Calculated properties

Within DSH, a neutral vacancy on the fluorine sublattice (VF) (site 2 of 2) in BiRb3F6 (space group R3, rhombohedral) (30-atom supercell) is found to have a theoretical HOMO-LUMO gap of 4.342 eV, a net spin magnetic moment per cell of 1 Bohr magnetons and a maximum local spin moment of 0.176 Bohr magnetons.

Sr11LuO24 (space group Amm2) was studied in HISS, where its theoretical HOMO-LUMO gap equals 3.995 eV and its maximum local spin moment equals 0.502 Bohr magnetons.

Ta substituting for Zr in ZrBr2I2 (space group P-1) (1 in 6) was studied in HSE06+D3(BJ), where its theoretical HOMO-LUMO gap equals 1.478 eV, its net spin magnetic moment per cell equals 1 Bohr magnetons and its maximum local spin moment equals 0.731 Bohr magnetons.

A tantalum substitutional on hafnium (TaHf) (site 1 of 3) in a sheet of ordered Hf0.75Zr0.25Se0.25Te1.75 (1 of 12 replaced) was studied in BEEF-vdW, where its theoretical HOMO-LUMO gap equals 0.000 eV.

A neutral vacancy on the silicon sublattice (VSi) (site 2 of 5) in GeSi2 (space group P-4m2, tetragonal) (48-atom supercell) was studied in GGA-PBEsol, where its theoretical HOMO-LUMO gap equals 0.000 eV.

Within DD-PBE0, Cr substituting for V in HfVF6 (space group Fm-3m) (1 in 4) is found to have a theoretical HOMO-LUMO gap of 5.819 eV, a net spin magnetic moment per cell of 13 Bohr magnetons and a maximum local spin moment of 3.736 Bohr magnetons.

Neutral gallium on the phosphorus site (GaP) (site 1 of 6) in AlGa2P3 (space group P3m1, trigonal) (36-atom supercell) was studied in GGA-PBEsol, where its theoretical HOMO-LUMO gap equals 0.000 eV.

Within TASK, Au substituting for Cr in C40 CrSi2 (space group P6222) (1 in 9) (remark: doubtful) is found to have a theoretical HOMO-LUMO gap of 0.000 eV.

Within DFT-LDA, Hg substituting for In (site 3 of 4) in In4Ga3As7 (space group Cm) (1 in 12) is found to have a theoretical HOMO-LUMO gap of 0.000 eV.

ordered Sn0.5Ge0.5Sb2Te4 (space group Pm, monoclinic) was studied in HSE, where its theoretical HOMO-LUMO gap equals 0.192 eV and its theoretical largest gap near EF equals 0.200 eV.

A neutral Br vacancy in Cs2KCrBr6 (space group Fm-3m) (30-atom cell) was studied in HSE, where its theoretical HOMO-LUMO gap equals 1.349 eV, its net spin magnetic moment per cell equals 10 Bohr magnetons and its maximum local spin moment equals 3.621 Bohr magnetons.

Within r²SCAN, a neutral arsenic self-interstitial (As_i) in ordered In0.5Ga0.5As0.25Sb0.75 (space group Pm, monoclinic) (32-atom supercell) is found to have a theoretical HOMO-LUMO gap of 0.115 eV.